Computed values

crystal, symmetry, case, method, "r_min(Na–Sb), charge state q = 0 [Å]", off-center displacement of Na (charge state 0) [Å], "r_min(Na–Sb), charge state q = -1 [Å]", off-center displacement of Na (charge state -1) [Å]
tetragonal ordered Ga0.5Al0.5Sb, P-4m2, "substitutional sodium impurity at the gallium site, chemically ordered alloy", hybrid DFT (HSE06), 2.88, 0.46, 2.86, 0.44